First-principles data

Q: What does DFT-LDA give for monoclinic Ga3AsP2O12 in C2 (remark: doubtful: it includes the strain energy of another functional's geometry)?
A: The mixing energy relative to GaPO4 and GaAsO4 in the P3121 structure is 1.245 meV per atom.